When monoclinic Y$_{8}$C$_{5}$ (C2/m) is calculated with r2SCAN meta-GGA, the volume is 20.9 Å³/atom.